First-principles data

* five-coordinate site of GaF$_3$(01$\bar{1}$2), reaction Ga* + 3 F* + 2 HBr(g) → Ga vacancy + GaFBr2(g) + 2 HF(g) at a top Ga atom (originally bonded to 5 F), 2.01 nm² cell: HSE06-D3(BJ)//r²SCAN+rVV10 (remark: r2SCAN+rVV10 missed its lab check on which materials etch) overall reaction energy per atom removed 3.00 eV
* (100) surface of HfF$_4$, reaction Hf* + 4 F* + 2 NH3(g) → Hf vacancy + HfF2(NH2)2(g) + 2 HF(g) at a top Hf atom (originally bonded to 6 F), 1.52 nm² cell: ωB97M-V//r²SCAN+rVV10 (remark: r2SCAN+rVV10 missed its lab check on which materials etch) overall reaction energy per atom removed 6.00 eV